Calculated properties

When a pair made of Li on the Al site and Sc on the Al site in wurtzite AlN in P63mc (charge -1, spin 1/2, about Cs symmetry, nucleus: N with 3 Al at 1.82 to 1.85 Å and 1 Li at 1.95 Å, 3.21 Å from the atom with the most spin, mean of 2 alike) is calculated with HSE (remark: the sign means little, as η is near 1), the quadrupole coupling eQVzz/h of ¹⁴N is 0.56 MHz and the field-gradient asymmetry η is 0.94.